Simulation summary

Crystal & Case & Method & Remark & Result \\
\hline
R-type H-MoTe$_{2}$ homobilayer with AbA BcB registry & at -4% biaxial strain, sites lettered from the bottom, anions in capitals & rev-vdW-DF2 & not checked against measurements & valence band maximum relative to the vacuum above -4.764 eV; conduction band minimum relative to the vacuum above -4.091 eV \\
vertical heterostructure of one SnSe$_{2}$ monolayer on one polar α-In$_{2}$Se$_{3}$-type Ga$_{2}$Se$_{3}$ monolayer & 1×1 on 1×1 cells, the polar layer strained to fit, the polar layer's dipole away from SnSe2, which lies on its sixfold side & rev-vdW-DF2 & not checked against measurements & valence band maximum relative to the vacuum above -6.146 eV; conduction band minimum relative to the vacuum above -5.432 eV \\
5-layer stack of BN in Ab Ca Ab Ca Ac stacking & sites lettered from the bottom, anions in capitals & LDA & not checked against measurements & valence band maximum relative to the vacuum above -6.134 eV; conduction band minimum relative to the vacuum above -1.962 eV \\
parallel heterobilayer of PtSe$_{2}$ on HfSe$_{2}$ with AbC BcA stacking & sites lettered from the bottom, anions in capitals, strained to a common lattice & HSE06 on r2SCAN+rVV10 geometries & not checked against measurements & valence band maximum relative to the vacuum above (at Γ) -6.033 eV; share of the valence band maximum on layer 1 from the bottom 90 %; share of the valence band maximum on layer 2 from the bottom 10 %; conduction band minimum relative to the vacuum above (at M) -4.881 eV; share of the conduction band minimum on layer 1 from the bottom 100 %; share of the conduction band minimum on layer 2 from the bottom 0.00 % \\
polar AbA BcB configuration of parallel bilayer MoS$_{2}$ & at -2% biaxial strain, sites lettered from the bottom, anions in capitals & r2SCAN+rVV10 & not checked against measurements & valence band maximum relative to the vacuum above (at Γ) -5.892 eV; share of the valence band maximum on layer 1 from the bottom 47 %; share of the valence band maximum on layer 2 from the bottom 53 %; conduction band minimum relative to the vacuum above (at 0.53 of the way from Γ to K) -4.305 eV; share of the conduction band minimum on layer 1 from the bottom 58 %; share of the conduction band minimum on layer 2 from the bottom 42 % \\
parallel-stacked HfSe$_{2}$ (top)/GaSe (bottom) bilayer in the AbbA CaB configuration & sites lettered from the bottom, anions in capitals, strained to a common lattice & optB86b-vdW & not checked against measurements & valence band maximum relative to the vacuum above -5.679 eV; conduction band minimum relative to the vacuum above -5.127 eV \\
antiparallel bilayer of MoSe2 in AbA CbC stacking & sites lettered from the bottom, anions in capitals & r2SCAN+rVV10 & not checked against measurements & valence band maximum relative to the vacuum above (at Γ) -5.420 eV; share of the valence band maximum on layer 1 from the bottom 50 %; share of the valence band maximum on layer 2 from the bottom 50 %; conduction band minimum relative to the vacuum above (at K) -4.010 eV; share of the conduction band minimum on layer 1 from the bottom 50 %; share of the conduction band minimum on layer 2 from the bottom 50 % \\
a stack of MoSe2, WSe2 and WSe2 (bottom to top) in AbA BcB AbA stacking & sites lettered from the bottom, anions in capitals, strained to a common lattice & optB86b-vdW & not checked against measurements & valence band maximum relative to the vacuum above -5.079 eV; conduction band minimum relative to the vacuum above -3.989 eV \\
1L H-WSTe (Te-W-S, Te side down) on 1L WSe$_{2}$ in the AbA CaC configuration & sites lettered from the bottom, anions in capitals, strained to a common lattice & rev-vdW-DF2 & not checked against measurements & valence band maximum relative to the vacuum above -6.000 eV; conduction band minimum relative to the vacuum above -5.080 eV \\
antiparallel two-layer stack with HfS$_{2}$ below, PtS$_{2}$ above and atomic planes ordered AbC BaC from the bottom up & sites lettered from the bottom, anions in capitals, strained to a common lattice & rev-vdW-DF2 & not checked against measurements & valence band maximum relative to the vacuum above -6.418 eV; conduction band minimum relative to the vacuum above -5.599 eV \\
a parallel bilayer of SnS2 in AbC BcA stacking & sites lettered from the bottom, anions in capitals & rev-vdW-DF2 & not checked against measurements & valence band maximum relative to the vacuum above -6.908 eV; conduction band minimum relative to the vacuum above -5.666 eV \\
polar AbA BcB configuration of parallel bilayer WSe$_{2}$ & at -1% biaxial strain, sites lettered from the bottom, anions in capitals & r2SCAN+rVV10 & not checked against measurements & valence band maximum relative to the vacuum above (at K) -5.304 eV; share of the valence band maximum on layer 1 from the bottom 0.00 %; share of the valence band maximum on layer 2 from the bottom 100 %; conduction band minimum relative to the vacuum above (at 0.55 of the way from Γ to K) -3.709 eV; share of the conduction band minimum on layer 1 from the bottom 57 %; share of the conduction band minimum on layer 2 from the bottom 43 % \\